Simulation summary

compound & symmetry & system & method & remark & formation energy [eV] \\
\hline
cesium iron oxide Cs$_{4}$Fe$_{2}$O$_{5}$ & C2/c, No. 15 & neutral oxygen-site vacancy (site 2 of 3), vs. pure elements, 44 atoms/cell & HSE06 & not the ground state; doubtful: it includes the strain energy of another functional's geometry & 3.34 \\
cesium hexachloroselenate & Fm$\bar{3}$m, No. 225 & neutral selenium self-interstitial, vs. pure elements, 36 atoms/cell & PBEsol & doubtful & 0.85 \\
Ti$_{4}$AlC$_{2}$S & P$\bar{6}$m2, No. 187 & neutral aluminum-site vacancy, vs. pure elements, 32 atoms/cell & PBEsol & - & 3.00 \\
ordered Mg$_{0.25}$Zn$_{0.75}$O & I4/mmm, No. 139 & neutral zinc-site vacancy (site 1 of 2), vs. pure elements, 40 atoms/cell & TM & doubtful: it includes the strain energy of another functional's geometry & 3.93 \\